We ran MACE-MPA-0 (machine-learned potential) on TiPdB (P-3m1) and found that its Hill shear modulus is 56.13 GPa, its E_VRH is 144.7 GPa, its elastic tensor component C11 is 263.2 GPa, its elastic tensor component C12 is 81.79 GPa, its elastic tensor component C13 is 58.88 GPa and its elastic tensor component C33 is 150.1 GPa.
When trigonal GaInN₂ (P3m1) (-2% uniaxial strain along [0001]) is calculated with DFT (PBEsol) (remark: without LO-TO splitting), the highest-frequency Γ mode without LO–TO splitting is 658 cm-1.
We ran r2SCAN meta-GGA on Pt7Ni (Fm-3m) and found that its E_f is -0.05 eV/atom.
When tetragonal Cs₄SSe (P4/mmm) is calculated with PET-OMat-S (machine-learned potential), the volume is 49.0 A^3/atom.
When tetragonal Ga₂InLuN₄ (I-4) is calculated with PET-MAD-S 1.6 (machine-learned potential), the softest optical mode frequency at q = 0 (negative if unstable) is 136.5 cm-1.
We ran r2SCAN+SOC on tetragonal CuY₄Zr (P4/mmm) and found that its volume is 27.4 A^3/atom.
We ran MACE-MPA-0 (machine-learned potential) on CaNiOS (Cmc21) and found that its volume is 17.3 A^3/atom.
We ran PET-OMat-S (machine-learned potential) on triclinic BiBr₂I₄Na₂Tl (P1) and found that its speed of sound (shear waves, polycrystal) is 0.945 km/s and its Debye characteristic temperature from elastic data is 91.49 K.
We ran MACE-MPA-0 (machine-learned potential) on rhombohedral Ge₂Mn₂STe₃ (R3m) (remark: not the ground state) and found that its volume is 23.8 A^3/atom.
When Sc2O2S (P-3m1) is calculated with PBEsol on HSE06 bands + SOC, the hole mobility within the (001) plane at 300 K is 37.82 cm² V⁻¹ s⁻¹, the hole mobility along the c axis at 300 K is 2.376 cm² V⁻¹ s⁻¹, the hole mobility at 300 K averaged over directions in the strained plane is 37.82 cm² V⁻¹ s⁻¹ and the μh (300 K, perpendicular to the strained plane) is 2.376 cm² V⁻¹ s⁻¹.
We ran r2SCAN+D4 on tetragonal Cl₂K (I4/mmm) and found that its static dielectric constant ε0 is 8.7.
When tetragonal Ag₃PtZn₄ (P4/mmm) is calculated with DFT (PBEsol), the volume is 14.9 A^3/atom.